crystal, symmetry, system, method, result, experiment
As2CCa5, P2_1/m, -, DFT (r2SCAN), D_calc 2.92 g/cm3; energy above the lowest-energy combination of other phases 93 meV atom⁻¹; E_coh 3.81 eV/atom; electronic DOS g(EF) 0.11 per eV per atom, -
B3BiSc4, P3, -, DFT (r2SCAN), D_calc 5.23 g/cm3; energy above the lowest-energy combination of other phases 94 meV atom⁻¹; E_coh 5.28 eV/atom; electronic DOS g(EF) 0.49 per eV per atom, -
CeCoFe3Ge, P3m1, -, r2SCAN+rVV10, D_calc 7.98 g/cm3; energy above the lowest-energy combination of other phases 278 meV atom⁻¹; E_coh 4.78 eV/atom; electronic DOS g(EF) 0.86 per eV per atom, -
Al2HfTe5, C2/m, -, r2SCAN+rVV10, D_calc 5.59 g/cm3; energy above the lowest-energy combination of other phases 31 meV atom⁻¹; E_coh 4.00 eV/atom, -
Bi2SiO5, Cmc21, -, DFT (r2SCAN), D_calc 7.82 g/cm3; energy above the lowest-energy combination of other phases 11 meV atom⁻¹; E_coh 4.91 eV/atom, -
FeCoAu2, P4/mmm, -, DFT (r2SCAN), D_calc 14.28 g/cm3; energy above the lowest-energy combination of other phases 259 meV atom⁻¹; E_coh 3.91 eV/atom; electronic DOS g(EF) 0.41 per eV per atom, -
BiO6RhRu, P312, -, r2SCAN+rVV10, D_calc 7.61 g/cm3; energy above the lowest-energy combination of other phases 52 meV atom⁻¹; E_coh 4.69 eV/atom; electronic DOS g(EF) 0.49 per eV per atom, -
La2SiO4, P1, -, DFT (r2SCAN), D_calc 5.11 g/cm3; energy above the lowest-energy combination of other phases 88 meV atom⁻¹; E_coh 6.72 eV/atom, -
CrVF8, P2, -, r2SCAN+U+rVV10, D_calc 3.23 g/cm3; energy above the lowest-energy combination of other phases 11 meV atom⁻¹, -
B2GeSe5, P-1, -, r2SCAN+rVV10, D_calc 4.41 g/cm3; energy above the lowest-energy combination of other phases 30 meV atom⁻¹; E_coh 3.98 eV/atom, -
Co2Se5Y2, Immm, -, r2SCAN+rVV10, D_calc 5.45 g/cm3; energy above the lowest-energy combination of other phases 100 meV atom⁻¹; E_coh 4.83 eV/atom; electronic DOS g(EF) 0.06 per eV per atom, -
Cr2GaN2V, P-6m2, -, DFT (r2SCAN), D_calc 6.64 g/cm3; energy above the lowest-energy combination of other phases 71 meV atom⁻¹; E_coh 4.72 eV/atom; electronic DOS g(EF) 0.31 per eV per atom, -
P2SnZn, P-4m2, -, r2SCAN+rVV10, D_calc 4.57 g/cm3; energy above the lowest-energy combination of other phases -30 meV atom⁻¹; E_coh 3.32 eV/atom, "P2SnZn (chalcopyrite, I-42d): density = 4.527 g/cm³ (X-ray)"
Nb2SbTi3, P321, -, DFT (r2SCAN), D_calc 7.00 g/cm3; energy above the lowest-energy combination of other phases 4 meV atom⁻¹; E_coh 5.20 eV/atom; electronic DOS g(EF) 1.00 per eV per atom, -
Fe3Rh3RuSn4Ti4, P-43m, -, DFT (r2SCAN), D_calc 8.66 g/cm3; energy above the lowest-energy combination of other phases 44 meV atom⁻¹; E_coh 5.05 eV/atom; electronic DOS g(EF) 0.55 per eV per atom, -
CuHgO2, P21/c, -, r2SCAN+U, D_calc 9.47 g/cm3; energy above the lowest-energy combination of other phases 42 meV atom⁻¹, -
Se3Si2, R-3, -, r2SCAN+rVV10, D_calc 3.71 g/cm3; energy above the lowest-energy combination of other phases 10 meV atom⁻¹; E_coh 3.99 eV/atom, -
MoO5V2, P2/c, -, r2SCAN+U, D_calc 5.27 g/cm3; energy above the lowest-energy combination of other phases 15 meV atom⁻¹, -
Ca3Sb4Y2, C222_1, -, DFT (r2SCAN), D_calc 4.82 g/cm3; energy above the lowest-energy combination of other phases 27 meV atom⁻¹; E_coh 4.03 eV/atom, -
CuGaMnO4, Imma, -, r2SCAN+rVV10, D_calc 5.93 g/cm3; E_coh 4.90 eV/atom, -
CrFeLaMnN4, P4/nmm, -, DFT (r2SCAN), D_calc 6.17 g/cm3; energy above the lowest-energy combination of other phases 223 meV atom⁻¹; E_coh 4.96 eV/atom; electronic DOS g(EF) 0.42 per eV per atom, -
CoFe3Si4, R3, -, DFT (r2SCAN), D_calc 6.52 g/cm3; energy above the lowest-energy combination of other phases -2 meV atom⁻¹; E_coh 5.01 eV/atom; electronic DOS g(EF) 0.40 per eV per atom, -
GeNb2O6, Cc, without spin polarization, DFT (r2SCAN), D_calc 5.14 g/cm3; E_coh 6.29 eV/atom, -
NiSn2Te3, P3, -, r2SCAN+rVV10, D_calc 6.78 g/cm3; energy above the lowest-energy combination of other phases 76 meV atom⁻¹; E_coh 3.43 eV/atom; electronic DOS g(EF) 0.28 per eV per atom, -
W6Ge, P4/mmm, -, DFT (r2SCAN), D_calc 17.78 g/cm3; energy above the lowest-energy combination of other phases 36 meV atom⁻¹; E_coh 7.35 eV/atom; electronic DOS g(EF) 0.34 per eV per atom, -
O5WZn3, Cmc2_1, -, DFT (r2SCAN), D_calc 7.15 g/cm3; energy above the lowest-energy combination of other phases 170 meV atom⁻¹; E_coh 4.59 eV/atom, -
BaO5SnZr, R3m, -, DFT (r2SCAN), D_calc 6.34 g/cm3; energy above the lowest-energy combination of other phases 63 meV atom⁻¹; E_coh 6.05 eV/atom, -
C4Ga5, P-1, -, DFT (r2SCAN), D_calc 3.10 g/cm3; energy above the lowest-energy combination of other phases 87 meV atom⁻¹; E_coh 4.87 eV/atom; electronic DOS g(EF) 0.19 per eV per atom, -
LiMn2Pt2Rh, P4/mmm, -, DFT (r2SCAN), D_calc 11.98 g/cm3; energy above the lowest-energy combination of other phases 172 meV atom⁻¹; E_coh 4.58 eV/atom; electronic DOS g(EF) 0.41 per eV per atom, -
Ga4Sb2SeSn, I-42m, -, r2SCAN+rVV10, D_calc 5.44 g/cm3; energy above the lowest-energy combination of other phases 47 meV atom⁻¹; E_coh 3.21 eV/atom, -
Y2GaN3, Pnma, -, DFT (r2SCAN), D_calc 6.18 g/cm3; E_coh 5.62 eV/atom, -
Sc2SnTe5, Cm, -, r2SCAN+rVV10, D_calc 5.70 g/cm3; energy above the lowest-energy combination of other phases 31 meV atom⁻¹; E_coh 4.00 eV/atom; electronic DOS g(EF) 0.28 per eV per atom, -